Crystal & Space group & Theory & Remark & Formation energy [eV per atom] \\
\hline
BaScZn₄ & Pmmm, orthorhombic & SOGGA11 & - & -0.19 \\
HgZn3S3Se & R3m & LDA & doubtful: it includes the strain energy of another functional's geometry & -0.67 \\